DFT results

LDA run on MnNi₂Bi₃S₆ (space group C2/m, #12) finished: electronic density of states near the Fermi level (within about 0.4 eV) = 0.651 states/eV per atom, spin polarization near the Fermi level = -21.29 %, largest local spin magnetic moment μ_spin = 2.562 μ_B
r2SCAN+rVV10 run on Ta₂IrNi₈ (space group C2/m, #12) finished: electronic density of states near the Fermi level (within about 0.4 eV) = 0.975 states/eV per atom